First-principles data

crystal; space group; theory; result
cubic PdSnS; No. 198; DFT (r2SCAN); "bulk/shear modulus ratio 2.09; longitudinal sound velocity 4.83 km/s; S-wave velocity V_S 2.61 km/s; average sound speed v_avg 2.92 km/s; T_Debye 322 K; κ_min 0.77 W/m-K"
orthorhombic YRuIn4; No. 51; DFT (r2SCAN); cell volume per atom 22.5 Å³/atom